DFT results

* Co3Ni4Al7 (Pm), neutral Co-on-Ni antisite (site 1 of 4), 28-atom cell: PBEsol density of states within about 0.4 eV of the Fermi energy 0.559 states/eV per atom, spin polarization ratio near the Fermi energy 0.84 %, net spin magnetization integrated over the cell 0.742 μB, highest spin moment of any atom 0.206 μB
* NbW3S3Se5 (P3m1), Cl-on-S substitution (site 1 of 3), substitution level 1/9: HSE12 density of states within about 0.4 eV of the Fermi energy 0.217 states/eV per atom
* Zn15In (P-6m2): r²SCAN+SOC density of states within about 0.4 eV of the Fermi energy 0.195 states/eV per atom
* Li2GeZrSe4 (P2/m), Sb-on-Se substitution (next to 1 Ge, 3 Li and 2 Zr), substitution level 1/16: PBEsol density of states within about 0.4 eV of the Fermi energy 0.181 states/eV per atom